Computed values

AgCu2SbS4(110) (I-4, #82) by r²SCAN+rVV10 → γ_surf 0.49 J/m^2
Sc-Ga-Sn compound Sc2GaSn3 (I4_1/amd, #141), (114) surface plane by DFT (r2SCAN) → γ_surf 0.91 J/m^2
Tm-Pd-Tl compound Tm4PdTl (F-43m, #216), (100) surface plane by DFT (r2SCAN) → γ_surf 1.20 J/m^2
Pr-Ir-In compound PrIrIn2 (Cmcm, #63), (112) surface plane by DFT (r2SCAN) → γ_surf 1.00 J/m^2
CaZn4Te5 (calcium zinc telluride) (I-4m2, #119), (101) surface plane by r²SCAN+rVV10 → γ_surf 0.47 J/m^2
Ca9Sn3O2 (calcium tin oxide) (P-3m1, #164), (01-12) surface plane by DFT (r2SCAN) → γ_surf 0.80 J/m^2
NaBi2FeO6 (sodium bismuth iron oxide) (R3, #146), (11-23) surface plane by r²SCAN+U → γ_surf 0.70 J/m^2
Ga4GeSb2Se (I-42m), (110) surface by DFT (r2SCAN) → γ_surf 0.56 J/m^2
RbCrV2O7 (rubidium chromium vanadium oxide) (P2_1/c, #14), (110) surface plane by r²SCAN+U → γ_surf 0.43 J/m^2
Zr-Al compound Zr5Al3 (I4/mcm, #140), (001) surface plane by DFT (r2SCAN) → γ_surf 1.77 J/m^2
Ta2Fe3Ge (tantalum iron germanide) (P6_3/mmc, #194), (10-13) surface plane by DFT (r2SCAN) → γ_surf 2.69 J/m^2
Ag2GeSeS2(010) (Cmc2_1, #36) by r²SCAN+rVV10 → γ_surf 0.36 J/m^2